DFT results

GGA-PBEsol gives TaNbC2 in P-6m2 a ΘD (elastic) of 552.7 K.
PBE+D3(BJ) predicts that rhombohedral CsBiO₂ in R3̄m has a ΘD (elastic) of 264.7 K.
GGA-PBEsol gives L12 MnZn₃ in Pm3̄m (fixed TiZn₃ cell) a ΘD (elastic) of 302.9 K.
Measurements on LiNbO3 (R3c) find a Debye temperature of 503 K. PET-OMAD-S (machine-learned potential) gives orthorhombic LiNbO₃ in Cmcm a ΘD (elastic) of 374.6 K.
GGA-PBEsol gives orthorhombic In₂GaSb₂As in Imm2 (remark: doubtful) a ΘD (elastic) of 222.8 K.
SevenNet-0 (machine-learned potential) predicts that monoclinic LuScSi₂O₇ in C2/m (C2 site ordering, fraction of unlike pairs = 67%) has a ΘD (elastic) of 531.7 K.
GGA-PBEsol predicts that triclinic Li₂BiSbF₁₂ in P1̄ has a ΘD (elastic) of 271.7 K.
GGA-PBEsol predicts that tetragonal ordered In₀.₂₅Ga₀.₇₅P in P4̄m2 has a ΘD (elastic) of 388.4 K.
r²SCAN predicts that orthorhombic SnHfO₄ in Cmmm has a ΘD (elastic) of 517.9 K.
r²SCAN gives Ge4Si in R-3m a ΘD (elastic) of 410.6 K.
r²SCAN predicts that tetragonal ordered Sr₀.₅Ca₀.₅S in P4/mmm has a ΘD (elastic) of 392.3 K.
As measured, TiO2 (rutile, P42/mnm) has a Debye temperature of 760 K. GGA-PBEsol gives baddeleyite-type TiO2 in P21/c a ΘD (elastic) of 734.5 K.
When VN (Fm-3m) is measured, the Debye temperature is 420 K (B1, calorimetric, computed per mole of metal atoms, not per mole of all atoms, low-temperature specific heat). GGA-PBEsol gives rock-salt VN (remark: doubtful: two programs disagree under PBEsol) a ΘD (elastic) of 849.9 K.
As measured, MnSe (cubic, Fm-3m) has a Debye temperature of 360 K. r²SCAN gives orthorhombic MnSe in Cmc2₁ a ΘD (elastic) of 206.4 K.
LDA predicts that CuAu-ordered InGaP2 in P-4m2 has a ΘD (elastic) of 356.1 K.
GGA-PBEsol predicts that orthorhombic InGaSbAs in Pmm2 has a ΘD (elastic) of 242.8 K.
As measured, NbB2 (P6/mmm) has a Debye temperature of 720 K (300 K). GGA-PBEsol predicts that AlB2-type NbB₂ has a ΘD (elastic) of 880.5 K.
GGA-PBEsol gives tetragonal ordered Sr₀.₅Ca₀.₅Te in P4/mmm a ΘD (elastic) of 227.3 K.
Experimentally, FeNi3 (phase not stated) has a Debye temperature of 400 K (calorimetric, approximate value, specific heat). r²SCAN gives L12 FeNi₃ in Pm3̄m a ΘD (elastic) of 521.7 K.
SevenNet-l3i5 (machine-learned potential) predicts that orthorhombic ordered Sn₀.₅Ge₀.₅ in Pmma has a ΘD (elastic) of 176.8 K.
WC gives gamma-TiAl in P4/mmm (fixed TiGa cell) a ΘD (elastic) of 572.9 K.
When GaN (P63mc) is measured, the Debye temperature is 600 K (wurtzite). GGA-PBE predicts that GaN has a ΘD (elastic) of 610.6 K.
GGA-PBE gives trigonal BAlP₂ in P3m1 a ΘD (elastic) of 687.3 K.
GFN1-xTB (tight binding) gives monoclinic B₄P₂AsSb in Cm a ΘD (elastic) of 689.1 K.